Calculated properties

Within r2SCAN, Nb4SnB2As [P-6m2] is found to have a highest-frequency As NQR line of 17.1 MHz.

Within r2SCAN, K2YNpO6 [Fm-3m] is found to have a highest-frequency O NQR line of 0.567 MHz.